Computed values

Formula & Space group & Theory & Shear modulus [GPa] & E-modulus [GPa] & Poisson's ratio (μ) & Density ρ [g/cm3] & Bulk modulus B [GPa] & A^U & measured \\
\hline
InP3O9 & Cc & r²SCAN & 35.6 & 86.3 & 0.21 & 3.37 & 47.2 & 0.46 & density 3.44 g/cm³ (monoclinic, calculated from lattice parameters) \\
cubic TiCuAuZn & F-43m & r²SCAN & 33.7 & 94.0 & 0.40 & 10.5 & 150 & 13 & - \\
hexagonal LaCuGe & P-6m2 & r²SCAN & 45.1 & 114 & 0.27 & 6.91 & 82.2 & 0.19 & - \\
Sc3ZrB8 & P6/mmm & r²SCAN & 213 & 476 & 0.12 & 4.28 & 206 & 0.08 & - \\
orthorhombic LiNd$_2$HO$_3$ & Immm & r²SCAN & 95.0 & 234 & 0.23 & 7.02 & 146 & 0.14 & - \\
orthorhombic Ba$_3$MgGe$_2$ & Ibam & r²SCAN & 15.4 & 38.4 & 0.25 & 4.57 & 25.3 & 0.59 & - \\
tetragonal TaMnNi$_6$ & P4/mmm & r²SCAN & 101 & 262 & 0.29 & 10.5 & 210 & 0.77 & - \\
Sr2Rh2Al3 & C2/m & r²SCAN & 35.4 & 90.8 & 0.28 & 5.02 & 67.7 & 1.3 & - \\
monoclinic Sr$_2$Zn(BO$_3$)$_2$ & C2/m & r²SCAN & 48.6 & 127 & 0.30 & 4.73 & 102 & 1.7 & - \\
CaCu2In2 & C2/m & r²SCAN & 18.7 & 51.0 & 0.36 & 6.23 & 60.6 & 3.4 & - \\
tetragonal Ca$_2$IrAuC & P4/mmm & r²SCAN & 45.0 & 115 & 0.28 & 8.00 & 74.9 & 4.0 & - \\
TiCrRh6 & P4/mmm & r²SCAN & 142 & 356 & 0.26 & 10.8 & 244 & 0.44 & - \\
hexagonal Ba$_4$SrIn$_6$ & P-6m2 & r²SCAN & 12.8 & 33.5 & 0.31 & 5.55 & 28.5 & 0.94 & - \\
tetragonal MgIn$_2$Te$_4$ & I-42m & r²SCAN+rVV10 & 14.5 & 37.3 & 0.29 & 5.17 & 28.7 & 1.2 & density 5.39 g/cm³ (β-Cu2HgI4 type) \\
orthorhombic CoGaAl & Pnma & r²SCAN & 68.6 & 172 & 0.25 & 5.87 & 112 & 0.53 & - \\
orthorhombic Y$_2$Rh$_2$Ga & Immm & r²SCAN & 34.1 & 93.1 & 0.36 & 7.55 & 113 & 1.6 & - \\
rhombohedral Mn$_3$FeO$_8$ & R-3m & r²SCAN+U+rVV10 & 50.1 & 124 & 0.24 & 4.65 & 45.9 & 12 & - \\
tetragonal BaAg$_2$Ge$_2$ & I4/mmm & r²SCAN & 34.9 & 88.5 & 0.27 & 7.20 & 63.8 & 0.28 & - \\
Ruddlesden–Popper Sr$_3$V$_2$O$_7$ & - & r²SCAN+U & 77.2 & 196 & 0.27 & 5.24 & 143 & 0.29 & - \\
rhombohedral Mn$_2$(SO$_4$)$_3$ & R-3 & r²SCAN+U & 34.0 & 81.1 & 0.19 & 3.03 & 43.9 & 0.29 & density 3.24 g/cm³ (hexagonal) \\
triclinic K$_4$MnMo$_3$O$_{12}$ & P-1 & r²SCAN+U & 13.1 & 33.8 & 0.29 & 3.24 & 25.3 & 1.3 & - \\
orthorhombic CaZnCo$_2$F$_8$ & Cmmm & r²SCAN+U & 30.5 & 83.2 & 0.36 & 4.12 & 101 & 4.2 & - \\
Ca4P6N12S & I-43m & r²SCAN & 59.0 & 156 & 0.32 & 2.79 & 148 & 0.09 & - \\
monoclinic Nb$_3$NiSi$_3$ & C2/m & r²SCAN & 106 & 272 & 0.28 & 6.89 & 208 & 0.21 & - \\